| formula | symmetry | case | method | magnetic moment [μB per atom] |
|---|---|---|---|---|
| Li2IrWO6 | R-3 | - | DFT-PBE | 0.10 |
| LaVO3 (lanthanum vanadite) | Imma, orthorhombic | at the lattice parameters of YVO3 | DFT-PBEsol | 0.36 |
| Na5Mn7O16 | P2/m | - | DFT (r2SCAN) | 0.79 |
| GaIMnSe2 | P2/m, monoclinic | at the lattice parameters of MnGaSe2Br | DFT-PBE | 0.87 |
| O4VW | Cmmm, orthorhombic | AFM stacking of FM (001) layers | DFT-PBE | 0.00 |
| RhCo | P-6m2 | - | DFT (r2SCAN) | 1.38 |
| C14 Mn2Nb | - | - | TPSS | 0.37 |
| rutile vanadium dioxide | P42/mnm, tetragonal | - | WC | 0.33 |